{"formula": "second transition state in the aqueous oxidation of the Si-Ge bond of Si(GeH3)(SiH3)(OH)-GeH3 (a cluster model of SiGe) by peracetic acid", "case": "3 further explicit waters, etchant at 1 mol/L, multistep oxidation; at this point: Ge-O forms, Si-Ge breaks and O-O breaks", "xc": "B3LYP-D4/C-PCM", "Si-Ge distance (bond to the leaving group) [Å]": 2.479, "magnitude of the imaginary frequency [cm-1]": 359}
{"formula": "first transition state in the aqueous oxidation of the Si-Ge bond of SiH2(OH)-GeH3 (a cluster model of SiGe) by H2O2 with F⁻", "case": "3 further explicit waters, etchant at 1 mol/L, its parts already together, multistep oxidation; at this point: Si-O forms and H transfer", "xc": "B3LYP-D4/C-PCM", "Si-Ge distance (bond to the leaving group) [Å]": 2.407, "magnitude of the imaginary frequency [cm-1]": 73, "Si-O distance (forming bond) [Å]": 2.117, "angle between the forming bond and the bond to the leaving group [degrees]": 84}
{"formula": "second transition state in the aqueous oxidation of the Si-Ge bond of SiH(OH)2-GeH3 (a cluster model of SiGe) by H2O2 with NH3", "case": "3 further explicit waters, etchant at 1 mol/L, its parts already together, multistep oxidation; at this point: Ge-O forms, Si-Ge breaks, O-O breaks and 2 H transfers", "xc": "B3LYP-D4/C-PCM", "Si-Ge distance (bond to the leaving group) [Å]": 2.516, "magnitude of the imaginary frequency [cm-1]": 465}
{"formula": "second intermediate in the aqueous cleavage of the Si-Ge bond of SiH(GeH3)(OH)-GeH3 (a cluster model of SiGe) by F⁻ with NH4⁺", "case": "3 further explicit waters, etchant at 1 mol/L, its parts already together, associative path; at this point: with the bond broken and a new group on the center", "xc": "B3LYP-D4/C-PCM", "Si-Ge distance (bond to the leaving group) [Å]": 4.113, "Si-F distance (new bond) [Å]": 1.641, "angle between the new bond and the bond to the leaving group [degrees]": 173}